Computed values

Formula, Case, Functional, Remark, Result
(110) surface of silicon with every outermost atom terminated by a single hydrogen atom, "etch step (*Si)SiF3 + F2(g) → *SiF + SiF4(g) (F2 breaking the last Si-Si back bond; once the site has reacted with 2 HF), 1.25 nm² surface cell", HSE06-D3(BJ)//r2SCAN+rVV10, "its k-points omit Γ, so the gap may be too wide; may include the relief of strain in an etched pit", "calculated E_LUMO − E_HOMO of the reacted thin slab (surface states counted, any gas product removed) 2.53 eV; vacuum-aligned highest occupied level of the product slab, free of gaseous products -5.64 eV; lowest unoccupied energy level of the slab relative to vacuum after the reaction step and removal of any gaseous product -3.12 eV"
α-cristobalite SiO₂(101) with a single-silanol density of 4.9 nm⁻², "reaction O-SiH2(SiH3)* + H2O → O-SiH2(OH)* + SiH4 (co-reactant's ligand exchange; following O-H* + Si3H8 → O-SiH2(SiH3)* + SiH4; the grafted Si is bonded to one O of the surface), 1.63 nm² supercell", HSE06-D3(BJ)//r2SCAN+rVV10, -, "calculated E_LUMO − E_HOMO of the thin slab before the step (surface states counted) 6.36 eV; highest occupied level of the slab relative to the vacuum level before the reaction -7.66 eV; lowest unoccupied orbital energy of the unreacted slab on the vacuum scale -1.30 eV; calculated band gap of the thin slab at the transition state (surface states included) 4.38 eV; calculated thin-slab band gap with surface states for the product surface after any gaseous product has desorbed 7.53 eV; E_HOMO (slab, vs. vacuum, after reaction, any gas product removed) -8.80 eV"